Simulation summary

Mg5Zn4 (I4/mmm, no. 139)
functional: HSE
electronic DOS in a window of about ±0.2 eV centered on the Fermi energy: 0.317 states/eV per atom

VMo4 (C2/m), (100) surface, 6.3 Å film
functional: HSE
theoretical band gap: 0.0 eV

Pd5Ni2 (I4/mmm, no. 139)
functional: SevenNet-0 (machine-learned potential)
lowest Γ-point phonon frequency excluding acoustic modes (imaginary reported as negative): 66.35 cm⁻¹

Ta2Nb2CN3 (P-3m1), (11-20) surface, 6.1 Å film
functional: HSE12
work function: 3.7 eV

Au6CuAl2(001) surface (Fmmm, no. 69), 6.2 Å film
functional: GGA-PBEsol
remark: doubtful
electronic DOS in a window of about ±0.2 eV centered on the Fermi energy: 0.355 states/eV per atom

Ti3Ni4Zn (C2/m)
functional: HSE
electronic DOS in a window of about ±0.4 eV centered on the Fermi energy: 0.606 states/eV per atom

CrPd5Au6 (Immm, no. 71)
functional: PET-OMat-S (machine-learned potential)
remark: not the ground state
atomic volume: 17 A^3/atom

Mo4InGeC2(11-20) surface (P-6m2, no. 187), 7.8 Å film
functional: HISS
electronic DOS in a window of about ±0.2 eV centered on the Fermi energy: 0.387 states/eV per atom

Nb2Rh2InSb (I-42d, no. 122)
functional: MN12-SX
theoretical largest gap near E_F: 1.033 eV
theoretical energy separation between the highest filled and lowest empty states: 1.033 eV

SnNb2MoS8 (P3m1), neutral S vacancy (site 1 of 8), 36-atom cell
functional: rVV10
electronic DOS in a window of about ±0.4 eV centered on the Fermi energy: 0.348 states/eV per atom
spin polarization near E_F: -3.20 %
net magnetic moment of the simulation cell (spin only): 1.026 μ_B
largest atomic spin magnetic moment: 0.202 μ_B

Mn3Fe6SiGe2 (Immm, no. 71)
functional: GGA-PBEsol
theoretical band gap: 0.0 eV

Mg2GeSiN4(010) surface (Pmn2_1, no. 31), 11.4 Å film
functional: HSE
theoretical band gap: 3.2 eV

Cs2Cd2OSe2(010) surface (C2/m, no. 12), 8.7 Å film
functional: HSE
theoretical minimum direct energy gap: 2.492 eV

Mg2ScZn(100) surface (I4/mmm, no. 139), 9.0 Å film
functional: r²SCAN
work function: 3.7 eV

Sc3Se, (001)-oriented film, about 8 Å thick, with Al for the outermost Sc
functional: HSE
work function: 3.9 eV

Pd5CdP (P4/mmm, no. 123), neutral interstitial N atom, 28-atom cell, from the pure elements
functional: SevenNet-0 (machine-learned potential)
defect formation enthalpy ΔH_f: 2.0 eV